DFT results

According to HSE06 on r2SCAN geometries, an O atom (bonded to 2 In and 2 Zn; 3.66 Å from the defect) at an O vacancy holding one H (charge -1; as H on metal; the missing O was bonded to 2 In and 1 Zn; nearest metals In at 1.4 Å, In at 2.4 Å, Zn at 2.6 Å, Ga at 3.1 Å and In at 3.7 Å) in low-density amorphous InGaZnO4 (4.75 g/cm³) (remark: such values missed their lab check; a learned potential made the glass; metals trap two of the electrons, and in HSE06 such forms are almost never as stable as charge +1) has a C_Q(¹⁷O) of 2.51 MHz.